Computed values

ordered NaTa0.5Nb0.5O3 in #146, N on the O site (site 1 of 2), site fraction 1/18 by HSE06 → calculated widest gap near the Fermi level 1.675 eV, net spin moment of the cell 1 μB, largest spin moment on one atom 0.584 μB